Simulation summary

wurtzite AlN (No. 186), Ge_Al–N_i pair, charge -1, spin 1/2, about Cs symmetry, nucleus: N with 3 Al at 1.83 to 1.91 Å and 1 Ge at 2.03 Å, 2.03 Å from the atom with the most spin; hybrid DFT (HSE06) (remark: this charge is never the stable one); principal ¹⁴N hyperfine value (smallest in size) 33.7 MHz; principal ¹⁴N hyperfine value (middle in size) 33.8 MHz; principal ¹⁴N hyperfine value (largest in size) 55.4 MHz; core-polarization part of the isotropic ¹⁴N hyperfine coupling -6.69 MHz